Computed values

| formula | system | theory | shortest Mn-Cu distance [Å] | Bader charge of the Mn solute [e] | expansion normal to the boundary, relative to the clean one [Å] | magnetic moment of the Mn solute [μB] |
|---|---|---|---|---|---|---|
| manganese at the Σ5 [001](210) symmetrical tilt grain boundary in fcc copper | substituting for Cu, 3.5 solute atoms per nm² | DFT-r2SCAN | 2.65 | 0.77 | 0.14 | 4.12 |